Crystal & Symmetry & System & Functional & Remark & Result \\
\hline
In5 cluster adsorbed on clean TaC(100) & - & no reaction with the surface & GGA-PBEsol & the same calculation in r2SCAN+rVV10 missed its lab check & total energy difference, heaped or upright configuration minus flat-lying configuration 0.27 eV \\
4H-SiC & - & Be_C center, 4H polytype, charge +3, spin 1/2, on the quasi-cubic site of C, about C1 symmetry, nucleus: Be with 3 C at 1.83 to 1.84 Å and 6 Si at 2.24 to 2.37 Å, part of the defect, 3.9 Å from the atom with the most spin & HSE & - & principal hyperfine value of Be-9, smallest in magnitude -10.8 MHz; ⁹Be hyperfine tensor principal value intermediate in absolute size -11 MHz; largest-magnitude principal ⁹Be hyperfine value -16.1 MHz \\
a-In-Zn-O (cation ratio In:Zn = 1:5) & - & O atom (bonded to 1 In and 3 Zn; 3.91 Å from the defect) at interstitial H (charge +1; as a hydroxyl; nearest metals Zn at 2.3 Å, Zn at 2.4 Å, Zn at 2.6 Å, Zn at 2.7 Å and Zn at 2.8 Å) & r²SCAN & not checked against measurements; a learned potential made the glass; includes a lasting rearrangement of the glass; without the cell's charged background, about 0.2 eV higher per unit of positive charge; with the core hole its sign may differ & O 1s binding energy shift in the initial-state approximation, relative to the O mean in the pristine film 0.09 eV; ΔEB(O 1s, initial state) with respect to the same site in the defect-free cell 0.01 eV \\
(010)-oriented β-Ga2O3 with a hydroxylated surface (terminal OH: 5.8 × 10¹⁴ cm⁻², bridging OH: 5.8 × 10¹⁴ cm⁻²) & - & C atom (in C11H25HfN3; bonded to 3 H and N; C-N 1.47 Å) of reacted HfCp(NMe2)3 (turned into C11H25HfN3 (with H2 from the slab, on O)), coverage 0.73 × 10¹⁴ cm⁻² & PBEsol ΔSCF on r2SCAN+rVV10 geometries & its lab check passed, but had no case like this; other products may be lower & C 1s binding energy (referenced to the vacuum level of the adsorbate-free surface, calibrated to one measured line) 291.60 eV \\
O vacancy with added NH near the interface of SiO2 on relaxed Si0.25Ge0.75(001) & - & depth in a-SiO2 = 0.0 Å, relative to interface 1 & r²SCAN & one site in one model; shallow levels aren't counted & defect charge q stable over the whole Si0.25Ge0.75 bandgap 0.00 e \\
TaB2 & P6/mmm & Mn on B's site & r²SCAN & - & q_Bader(Mn) -0.50 e; magnetic moment on the Mn atom 0 μ_B; relaxation volume ΔV_rel 8.6 Å3; shortest Mn-B interatomic distance 1.90 angstrom \\
Pd3Be & Cmcm & - & HSE & not checked against measurements & Sharvin conductance per unit area through the (001) plane 0.550 ×10¹⁵ S/m²; Sharvin conductance per unit area through the (100) plane 0.724 ×10¹⁵ S/m²; Sharvin conductance per unit area through the (010) plane 0.578 ×10¹⁵ S/m²; Sharvin conductance per unit area through the (110) plane 0.700 ×10¹⁵ S/m²; Sharvin conductance per unit area through the (101) plane 0.689 ×10¹⁵ S/m²; Sharvin conductance per unit area through the (011) plane 0.537 ×10¹⁵ S/m² \\
gas-phase ligand exchange SiH2I2 + SiH2I2 → SiHI3 + SiH3I & - & - & transition-state theory with Eckart tunneling on ωB97M-V//ωB97X-D3(BJ) & not checked against measurements & decadic logarithm of the fraction of reactive collisions in the infinite-pressure limit at 100 °C -29.3; decadic logarithm of the fraction of reactive collisions in the infinite-pressure limit at 200 °C -24.2; decadic logarithm of the fraction of reactive collisions in the infinite-pressure limit at 300 °C -21.0; decadic logarithm of the fraction of reactive collisions in the infinite-pressure limit at 400 °C -18.6 \\
monoclinic HfO2 & P21/c & Al_Hf–Ti_Hf center, charge -1, atom: Al with 6 O at 1.85 to 2.12 Å, part of the defect & r²SCAN & - & ground-state Bader charge of Al 2.52 e \\
a-Ga-Zn-O (cation ratio Ga:Zn = 1:2) & - & O atom (bonded to 1 Ga and 3 Zn; 3.99 Å from the defect) (the higher in coupling of 2 such) at an O vacancy (charge +2; the missing O was bonded to 2 Ga and 1 Zn; nearest metals Zn at 2.8 Å, Ga at 2.9 Å, Ga at 3.0 Å, Zn at 3.0 Å and Ga at 3.3 Å) & r²SCAN & such values missed their lab check; a learned potential made the glass; includes a lasting rearrangement of the glass & ¹⁷O C_Q 3.02 MHz; electric-field-gradient (EFG) asymmetry η 0.34 \\
amorphous SiO2 with 4.1 OH per nm² & - & band of the scissor of CH2 bonded to C and N (2 modes per cell) at the reacting site after the step O-H* + SiMe3(NC4H8) → O-SiMe2(NC4H8)* + CH4, 1.5 nm² cell & r2SCAN+rVV10 & not checked against measurements; one small patch, and a learned potential made the glass; the product may have lower forms & integrated IR absorption intensity per cell, polarised along the surface normal 0.7 km/mol \\
clean InSb(110) & - & reaction H2O(g) → OH* + H* (dissociative adsorption; OH goes to the In atom and H to the Sb atom) at two bonded surface atoms (bare In and bare Sb), 1.80 nm² cell & r2SCAN+rVV10 & - & TS distance between the O and In atoms that become bonded 2.09 angstrom; TS distance between the H and Sb atoms that become bonded 1.85 angstrom; R(O-H) in the transition-state geometry, bond broken 1.56 angstrom; lower bound on the magnitude of the imaginary frequency at the transition state 617 cm⁻¹ \\